Simulation summary

compound & method & remark & result \\
\hline
P63/mmc Tc(10-11) on Pmn21 Cu3PSe4(010) & r2SCAN+rVV10 with HSE06 band edges & this method failed a lab check: a barrier's change between two metals on one substrate & Schottky barrier to the conduction band 0.69 eV; Schottky barrier to the valence band 0.38 eV \\
Pd(111) on ScPO4(100) (zircon structure) & r2SCAN+rVV10 & - & film–substrate separation 2.00 Å \\
Nb$_{2}$GaC(10$\bar{1}$0) [P6$_{3}$/mmc]/SnO$_{2}$(110) [P4$_{2}$/mnm] Schottky contact & r2SCAN+rVV10 with HSE06 band edges & this method failed a lab check: a barrier's change between two metals on one substrate & Schottky barrier to the conduction band -0.34 eV; Schottky barrier to the valence band 3.20 eV \\
HfTe$_{3}$(001) [P2$_{1}$/m]/InN(11$\bar{2}$0) [P6$_{3}$mc] Schottky contact & r2SCAN+rVV10 with HSE06 band edges & this method failed a lab check: a barrier's change between two metals on one substrate & Schottky barrier to the conduction band -0.43 eV; Schottky barrier to the valence band 1.11 eV \\